Calculated properties

With r2SCAN meta-GGA, we obtain for the (01-12) surface of Ca7MnZr8(BO3)16 (space group R-3) an E_surf of 0.76 J m⁻².
With r2SCAN meta-GGA, we obtain for TiRh2Be(311) surface (space group Fm-3m) an E_surf of 2.80 J m⁻².
With r2SCAN+rVV10, we obtain for SiBr2Cl2(20-1) surface (space group P21/c) an E_surf of 0.10 J m⁻².
With r2SCAN+rVV10, we obtain for the (0001) surface of Y2PI2 (space group R-3m) an E_surf of 0.12 J m⁻².
Calculations on TaCo2B2(311) surface (space group C2/m) with r2SCAN meta-GGA yield an E_surf of 2.83 J m⁻².
Calculations on Zr3AlO(130) surface (space group Cmcm) with r2SCAN meta-GGA yield an E_surf of 1.63 J m⁻².
Calculations on the (061) surface of BaPdAs2 (space group Cmcm) with r2SCAN meta-GGA yield an E_surf of 0.66 J m⁻².
Calculations on Mo2O5(130) surface (space group I-4) with r2SCAN+U yield an E_surf of 0.71 J m⁻².
Calculations on the (110) surface of cubic SrVO3 (space group Pm-3m) with r2SCAN meta-GGA yield an E_surf of 1.31 J m⁻².
With r2SCAN meta-GGA, we obtain for Ca32HfTi7N32(1-10) surface (space group P1) an E_surf of 1.10 J m⁻².
Calculations on Ba7In3O2(110) surface (space group Cmmm) with r2SCAN meta-GGA yield an E_surf of 0.49 J m⁻².
With r2SCAN+rVV10, we obtain for Ca3Al3N5(100) surface (space group P-1) an E_surf of 1.52 J m⁻².